DFT results

CsNaRhH<sub>5</sub> in Pmm2, #25 by r²SCAN -> highest zone-centre vibrational wavenumber excluding the longitudinal-optical (LO) shift 1883 cm-1, ν (strongest IR line) 1083 cm-1, strength of the most intense infrared absorption line normalised to the summed strength of all lines 50 %, integrated molar absorption coefficient of the strongest IR line 9390 km/mol per formula unit, total IR intensity per unit volume 155.37 km/mol per Å³
MgZrTa2O8 in C2/c by r²SCAN -> highest zone-centre vibrational wavenumber excluding the longitudinal-optical (LO) shift 847 cm-1, frequency of the most intense Raman mode in the 700–1400 cm⁻¹ range 847 cm-1, scattering efficiency S of the strongest band at Raman shifts from 700 to 1400 cm⁻¹ 82.3 10⁻⁹ per cm and steradian, combined scattering efficiency of all Raman peaks from 700 to 1400 cm⁻¹ (longitudinal optical phonons omitted) 89.7 10⁻⁹ per cm and steradian, area of the dominant Raman band in the 700–1400 cm⁻¹ window normalised to the whole-spectrum area 9 %
Sr<sub>3</sub>WO<sub>4</sub>F<sub>4</sub> in I-42m, #121 by r²SCAN -> highest zone-centre vibrational wavenumber excluding the longitudinal-optical (LO) shift 907 cm-1, frequency of the most intense Raman mode in the 700–1400 cm⁻¹ range 907 cm-1, scattering efficiency S of the strongest band at Raman shifts from 700 to 1400 cm⁻¹ 69.4 10⁻⁹ per cm and steradian, combined scattering efficiency of all Raman peaks from 700 to 1400 cm⁻¹ (longitudinal optical phonons omitted) 83.0 10⁻⁹ per cm and steradian, area of the dominant Raman band in the 700–1400 cm⁻¹ window normalised to the whole-spectrum area 33 %
LiCoTi<sub>2</sub>O<sub>6</sub> in R3, #146 by r²SCAN+rVV10 -> highest zone-centre vibrational wavenumber excluding the longitudinal-optical (LO) shift 754 cm-1, ν (strongest IR line) 598 cm-1, strength of the most intense infrared absorption line normalised to the summed strength of all lines 30 %, integrated molar absorption coefficient of the strongest IR line 3792 km/mol per formula unit, total IR intensity per unit volume 136.44 km/mol per Å³